DFT results

When the (010) surface of Ta2O5 (Pmmn) (6.6 Å film) is calculated with MACE-MPA-0 (machine-learned potential) (remark: doubtful), the surface formation energy is 0.70 J/m^2.